Simulation summary

When Ba2PdBi6 in P-3m1 is calculated with r2SCAN+rVV10, the CIELAB lightness L* is 84, the a* coordinate in CIELAB color space is 0.00, the CIELAB b* is 6 and the C*<sub>ab</sub> is 6.
We ran DFT (r2SCAN) on monoclinic LaGa<sub>3</sub> in C2/m, no. 12 and found that its DOS at the Fermi level is 0.19 per eV per atom.
When trigonal Th<sub>2</sub>N<sub>2</sub>Se in P-3m1, no. 164 is calculated with hybrid DFT (HSE06), the theoretical smallest direct gap is 2.46 eV, the theoretical electronic band gap E<sub>g</sub> with SOC included is 2.25 eV and the theoretical lowest direct bandgap including spin-orbit interaction is 2.43 eV.
When YMg3Zn8 in R3m is calculated with DFT (r2SCAN), the resistivity–mean free path product along the worst axis is 21.3 ×10⁻¹⁶ Ω m².
When Rh2MnIn in P4/mmm is calculated with DFT (r2SCAN), the ω<sub>p</sub> is 4.53 eV, the v<sub>F</sub>,rms is 5.60 ×10⁵ m/s, the product of electrical resistivity ρ and carrier mean free path λ is 14.9 ×10⁻¹⁶ Ω m², the minimum unscreened plasma frequency is 4.42 eV, the ħω_p (max) is 4.75 eV and the ρλ product along the best axis is 13.2 ×10⁻¹⁶ Ω m².
We ran r2SCAN shifted to the HSE06 gap on orthorhombic BiScO<sub>3</sub> in Pnma, no. 62 and found that its refractive index n along [100] at λ = 589 nm is 2.44, its refractive index n<sub>b</sub> at 589 nm is 2.46 and its index of refraction along c at a wavelength of 589 nm is 2.50.
When Cs₂LiGdAt₆ in Fm3̄m, cubic is calculated with r2SCAN+rVV10, the cesium electric field gradient (V<sub>zz</sub>) is 0.00 ×10²¹ V/m², the lithium electric field gradient (V<sub>zz</sub>) is 0.00 ×10²¹ V/m², the gadolinium electric field gradient (V<sub>zz</sub>) is 0.00 ×10²¹ V/m², the astatine electric field gradient (V<sub>zz</sub>) is 32.8 ×10²¹ V/m² and the quadrupole asymmetry parameter for astatine is 0.00.
We ran DFT (r2SCAN) on monoclinic Ag<sub>3</sub>Au<sub>7</sub>Zn<sub>2</sub> in P2/m, no. 10 and found that its imaginary part of the interband dielectric function at 3 eV is 6.2 and its imaginary part of the interband dielectric function at 5 eV is 4.2.
When triclinic C<sub>6</sub>H<sub>18</sub>FeHgN<sub>4</sub>Sb<sub>2</sub>Se<sub>5</sub> in P-1, no. 2 is calculated with r2SCAN+rVV10, the Fe 3d orbital occupancy per atom is 6.3, the centre of gravity of the occupied Fe 3d states with respect to the top of the valence band is -2.93 eV, the Sb 5s orbital occupancy per atom is 1.8, the centre of gravity of the occupied Sb 5s states with respect to the top of the valence band is -9.03 eV, the Sb 5p orbital occupancy per atom is 2.3 and the centre of gravity of the occupied Sb 5p states with respect to the top of the valence band is -3.58 eV.
When monoclinic Ba<sub>2</sub>CaCuV<sub>2</sub>F<sub>14</sub> in C2/c, no. 15 is calculated with r2SCAN+U, the incompressibility is 57 GPa.
When tetragonal Co<sub>3</sub>Pd in I4/mmm, no. 139 is calculated with DFT (r2SCAN), the ω<sub>p</sub> is 6.67 eV, the v<sub>F</sub>,rms is 5.87 ×10⁵ m/s, the product of electrical resistivity ρ and carrier mean free path λ is 8.15 ×10⁻¹⁶ Ω m², the minimum unscreened plasma frequency is 6.55 eV, the ħω_p (max) is 6.92 eV and the ρλ product along the best axis is 7.84 ×10⁻¹⁶ Ω m².
When CoO2 in Pnnm is calculated with r2SCAN+U, the ω<sub>p</sub> is 0.54 eV, the v<sub>F</sub>,rms is 2.25 ×10⁵ m/s, the product of electrical resistivity ρ and carrier mean free path λ is 397 ×10⁻¹⁶ Ω m², the minimum unscreened plasma frequency is 0.34 eV, the ħω_p (max) is 0.80 eV and the ρλ product along the best axis is 201 ×10⁻¹⁶ Ω m².